Simulation summary

formula & space group & case & theory & remark & result \\
\hline
V$_{7}$Ge & Pm-3 & Sn-for-Ge substitution, 1 in every 4 substituted & r2SCAN+SOC & - & mean density of states in a window of roughly ±0.4 eV centred on E$_{F}$ 1.000 states/eV per atom \\
Rh$_{3}$PtAl$_{4}$ & Pmmm & - & hybrid DFT (HSE06) & - & mean density of states in a window of roughly ±0.4 eV centred on E$_{F}$ 0.207 states/eV per atom \\
Sr2Ga3 & Cmcm & - & MACE-MPA-0 (machine-learned potential) & - & volume 28.4 Å^3/atom \\
HfZrSn & P-62m & - & r2SCAN+SOC & - & mean density of states in a window of roughly ±0.2 eV centred on E$_{F}$ 0.479 states/eV per atom \\
RhPtGe$_{2}$ & Pmn2$_{1}$ & (010) surface, film thickness 11.1 Å & mBEEF & - & workfunction 4.90 eV \\
In$_{5}$P$_{2}$Sb$_{3}$ & Cm & - & r2SCAN+rVV10 & - & theoretical gap between the highest occupied and lowest unoccupied levels 0.000 eV \\
KNaPtTe$_{2}$ & Cmc2$_{1}$ & Sb-for-Te substitution (7-fold site), 1 in every 12 substituted & hybrid DFT (HSE06) & doubtful & theoretical widest DOS gap near the Fermi level E$_{F}$ 0.749 eV \\
In4AlN2As3 & R3m & (11-20) surface, 7.8 Å film & BLYP & - & EA 4.10 eV \\